Be2GeP4Si (I-4) / DFT-r2SCAN / hole mass (harmonic mean over directions): 0.286 m_e / shear modulus (Hill average): 73.71 GPa / Young's modulus (Hill average): 175.9 GPa / elastic constant C11: 168.8 GPa / elastic constant C12: 57.64 GPa / elastic constant C13: 58.64 GPa
Ag2HgGeS4 (I-4) / DFT (LDA) (remark: doubtful) / hole mass (harmonic mean over directions): 0.773 m_e
FePtSb2Ti2 (I-42d) / DFT-r2SCAN (remark: doubtful) / hole mass (harmonic mean over directions): 0.663 m_e
Cs2H6NaSc (Fm-3m) / DFT-PBEsol / hole mass (harmonic mean over directions): 1.010 m_e / shear modulus (Hill average): 14.65 GPa / Young's modulus (Hill average): 35.55 GPa / elastic constant C11: 33.49 GPa / elastic constant C12: 14.26 GPa
Mg3BeCd2Se6 (P1) / DFT-PBEsol / hole mass (harmonic mean over directions): 0.454 m_e / energy of mixing from Be2CdSe3 and Mg2CdSe3 in the Cc structure: 13.43 meV/atom
β-H3RbSi / DFT-r2SCAN / hole mass (harmonic mean over directions): 1.071 m_e
CoCs2FS2 (P-3m1) / r2SCAN+rVV10 (remark: doubtful) / hole mass (harmonic mean over directions): 2.544 m_e
Ge5SSe3Te (R3m) / DFT (LDA) (remark: doubtful: the gap is so narrow that the bands may be inverted) / hole mass (harmonic mean over directions): 0.305 m_e